- Ti4GaAlN2 [P-6m2, hexagonal], (11-20) face, 5.9 Å thick film: DFT (r2SCAN) E_surf 2.3 J/m²
- gamma′-Pt3Al: MACE-MPA-0 (machine-learned potential) isotropic shear modulus μ (Hill approximation) 86.41 GPa, polycrystalline Young's modulus (Hill) 230.8 GPa, elastic tensor component C11 308.3 GPa, elastic tensor component C12 196.2 GPa, elastic tensor component C44 115.5 GPa, Poisson's ratio νH in the Hill approximation 0.335
- Cr8Co [I4/mmm, tetragonal], (100) face, 8.4 Å thick film: DFT (PBEsol) (remark: doubtful) E_surf 3.7 J/m²
- Fe5Pd7 [C2/m, monoclinic], (100) face, 13.2 Å thick film: MEAM (force field) E_surf 2.2 J/m²
- simple cubic Po, (110) face, 11.7 Å thick film: hybrid DFT (HSE06) calculated VBM–CBM gap 0.0 eV; vs expt.: bulk Po (Pm-3m): band gap 0 eV (metallic, no gap)
- Pd2Sn3 [P63/mmc, hexagonal]: mBEEF density of states within about 0.2 eV of the Fermi energy 0.304 states/eV per atom
- CmPd3 [Pm-3m, cubic], (111) face, 9.4 Å thick film: DFT (r2SCAN) (remark: not the ground state) net spin moment 1.8 μB/atom
- ZrMnPt2 [P4/mmm, tetragonal], neutral platinum monovacancy (V_Pt), pure-element reservoirs, 32-atom supercell: DFT (r2SCAN) formation energy E_f 2.7 eV
- Ti2WCu [P4/mmm, tetragonal]: rev-vdW-DF2 density of states within about 0.4 eV of the Fermi energy 0.995 states/eV per atom
- Ta3Nb3S8 [Pm, monoclinic]: LAK calculated VBM–CBM gap 0.0 eV
- FrMnBr3 [P63/mmc, hexagonal], (10-10) face, 19.8 Å thick film: r²SCAN+rVV10 (remark: not the ground state) largest on-site spin moment 4.610 Bohr magnetons
- HfSn3O8 [P2, monoclinic]: hybrid DFT (HSE06) electron effective mass 0.30 m₀
- Tl2S2Te [Cmc21, orthorhombic]: DFT (LDA) calculated VBM–CBM gap 0.2 eV
- Fr2PoCl4Br2 [I4/mmm, tetragonal], (100) face, 7.7 Å thick film: DFT (r2SCAN) E_vac − E_CBM 3.6 eV
- Ta4Ir [I4/m]: PET-OMAD-S (machine-learned potential) ΔEf -0.3 eV atom⁻¹
- Hf4Zr2TiN7 [R3m], O substituting for N (site 4 of 7), 14.3% O: PBEsol+U density of states within about 0.4 eV of the Fermi energy 0.349 states/eV per atom